First-principles data

| formula | functional | remark | Q along [1-100] (formation + migration) [eV] | Q along [11-2-3] (formation + migration) [eV] | activation energy in the easiest direction minus the bulk value [eV] | activation energy in the easiest direction minus the bulk value, plus the segregation energy [eV] |
|---|---|---|---|---|---|---|
| C transport along the (11-22)/[1-100] symmetric tilt grain boundary in hexagonal close-packed Ru | r2SCAN | this method missed its lab check | 1.84 | 1.56 | 0.10 | -0.77 |